Computed values

| Compound | System | Theory | Remark | Result |
|---|---|---|---|---|
| amorphous In-Ga-Zn oxide (In:Ga:Zn = 1:3:2) | O atom (bonded to 2 Ga and 1 Zn at 1.84 to 1.97 Å) (the higher in coupling of 2 such), defect-free, quenched sample 3 | r²SCAN with semicore states | such values missed their lab check; a learned potential made the glass | quadrupole coupling C_Q of ¹⁷O 4.43 MHz |
| amorphous InGaZnO4 of low density (5.24 g/cm³) | O atom (bonded to 2 In, 1 Ga and 1 Zn at 1.87 to 2.36 Å), defect-free, quenched sample 4 | HSE06 on r²SCAN geometries | such values missed their lab check; a learned potential made the glass | quadrupole coupling C_Q of ¹⁷O 3.03 MHz |
| a-InGaZnO (In:Ga:Zn = 3:1:1) | O atom (bonded to 3 In and 1 Zn; 2.79 Å from the defect) at an O vacancy (charge +2; the missing O was bonded to 4 In; nearest metals In at 2.3 Å, In at 2.4 Å, In at 2.5 Å, In at 2.6 Å and In at 3.6 Å) | HSE06 on r²SCAN geometries | such values missed their lab check; a learned potential made the glass; the sign means little, as η is near 1 | quadrupole coupling C_Q of ¹⁷O -2.67 MHz |
| a-InGaZnO (In:Ga:Zn = 3:1:2) | O atom (bonded to 1 In and 3 Zn; 3.39 Å from the defect) at interstitial H (charge +1; as a hydroxyl; nearest metals In at 2.5 Å, Zn at 2.5 Å, Zn at 2.5 Å, Ga at 2.7 Å and Ga at 3.0 Å) | LAK on r²SCAN geometries | such values missed their lab check; a learned potential made the glass | quadrupole coupling C_Q of ¹⁷O 2.49 MHz |
| amorphous indium zinc oxide with an atomic In:Zn ratio of 1:1 | O atom (bonded to 3 In and 1 Zn; 2.79 Å from the defect) at an O vacancy (charge 0; the missing O was bonded to 3 In and 1 Zn; nearest metals In at 2.0 Å, In at 2.4 Å, Zn at 2.6 Å, In at 2.8 Å and Zn at 3.4 Å) | LAK on r²SCAN geometries | such values missed their lab check; a learned potential made the glass | quadrupole coupling C_Q of ¹⁷O -2.72 MHz |
| amorphous indium zinc oxide with an atomic In:Zn ratio of 1:3 | O atom (bonded to 1 In and 3 Zn at 1.90 to 2.13 Å), defect-free, melt-quenched sample 2 | r²SCAN with semicore states | such values missed their lab check; a learned potential made the glass | quadrupole coupling C_Q of ¹⁷O 1.76 MHz |
| a-InGaZnO (In:Ga:Zn = 2:1:1) | O atom (bonded to 1 In and 3 Zn; 2.79 Å from the defect) at an O vacancy holding two H (charge +2; as one H on metal and a hydroxyl; the missing O was bonded to 1 In, 1 Ga and 1 Zn; nearest metals Ga at 1.8 Å, Zn at 2.1 Å, In at 2.1 Å, Ga at 3.0 Å and Zn at 3.6 Å) | LAK on r²SCAN geometries | such values missed their lab check; a learned potential made the glass; includes a lasting rearrangement of the glass | quadrupole coupling C_Q of ¹⁷O 2.18 MHz |
| amorphous In-Ga-Zn oxide (In:Ga:Zn = 4:2:3) | O atom (bonded to 1 In and 2 Ga; 2.84 Å from the defect) at an O vacancy holding one H (charge +1; as H on metal; the missing O was bonded to 2 In and 2 Zn; nearest metals In at 2.0 Å, Zn at 2.2 Å, In at 2.3 Å, Zn at 2.6 Å and In at 3.4 Å) | r²SCAN | such values missed their lab check; a learned potential made the glass | quadrupole coupling C_Q of ¹⁷O 5.86 MHz; field-gradient asymmetry η 0.60 |
| non-crystalline Ga$_{2}$O$_{3}$ | O atom (bonded to 3 Ga at 1.79 to 1.90 Å), defect-free, melt-quenched sample 1 | r²SCAN | such values missed their lab check; a learned potential made the glass | quadrupole coupling C_Q of ¹⁷O 5.29 MHz; field-gradient asymmetry η 0.74 |
| a-InGaZnO (In:Ga:Zn = 2:1:3) | O atom (bonded to 1 In and 3 Zn at 1.88 to 2.31 Å), defect-free, melt-quenched sample 1 | LAK on r²SCAN geometries | such values missed their lab check; a learned potential made the glass | quadrupole coupling C_Q of ¹⁷O -3.22 MHz |
| amorphous indium gallium oxide with an atomic In:Ga ratio of 1:2 | O atom (bonded to 2 In and 2 Ga; to 2 In and 1 Ga without the defect; 3.99 Å from the defect) at interstitial H (charge -1; as a hydroxyl; nearest metals Ga at 2.5 Å, In at 2.6 Å, Ga at 2.7 Å, In at 2.7 Å and In at 3.5 Å) | LAK on r²SCAN geometries | such values missed their lab check; a learned potential made the glass; metals trap two of the electrons, and in HSE06 such forms are almost never as stable as charge +1; includes a lasting rearrangement of the glass | quadrupole coupling C_Q of ¹⁷O 2.39 MHz |
| a-InGaZnO (In:Ga:Zn = 1:3:6) | O atom (bonded to 2 Ga and 1 Zn; 3.42 Å from the defect) at interstitial H (charge -1; as H on metal; nearest metals Ga at 1.6 Å, Zn at 1.9 Å, Ga at 2.5 Å, Zn at 3.2 Å and Zn at 3.5 Å) | HSE06 on r²SCAN geometries | such values missed their lab check; a learned potential made the glass; usually not the lowest form at this charge | quadrupole coupling C_Q of ¹⁷O 5.37 MHz |